Formula, System, Method, Remark, S–H separation at the saddle point for the bond that breaks [angstrom], Lower bound on the magnitude of the imaginary vibrational frequency at the transition state [1/cm], Zero-point vibrational energy (ZPVE) correction to the transition-state energy vs separated reactants [eV]
clean (100)-oriented TiN surface, "reaction BuSH → SBu* + H* (by S-H scission, on the surface's metal atoms; BuSH = butanethiol), 1.16 nm² of surface per supercell", r2SCAN+rVV10, a structure isn't fully relaxed, 1.78, 1014, -0.14
bare Co(0001), "reaction BuSH → SBu* + H* (by S-H scission; BuSH = butanethiol), 0.84 nm² cell", r2SCAN+rVV10, -, 1.42, 49, -0.03